Computed values

amorphous form of InGaZnO₄, H atom (neighbours In at 1.78 Å (which has 5 O), In at 2.31 Å (5 O); nearest O at 2.51 and 2.66 Å) at an O vacancy holding one H (charge +1; as H on metal; the missing O was bonded to 1 In, 1 Ga and 1 Zn; nearest metals In at 1.9 Å, Ga at 2.3 Å, Zn at 2.4 Å, In at 2.8 Å and In at 3.4 Å)
functional: HSE06 on r2SCAN geometries
remark: such values missed their lab check, which had only other elements; a learned potential made the glass
quadrupole coupling C_Q of ²H: 0.053 MHz
field-gradient asymmetry η: 0.33